[r2SCAN+rVV10 shifted to the HSE06 gap] triclinic (H₃O)C₂O₂Cl₃·5H₂O (P1̄, triclinic): onset of direct absorption at 1 per μm = 6.35 eV, theoretical onset above band gap = 0.04 eV, onset of direct absorption at 10 per μm = 6.87 eV, direct absorption at 589 nm = 0.00 per μm, efficiency of an ideal solar cell 0.5 μm thick by direct absorption = 0.0 %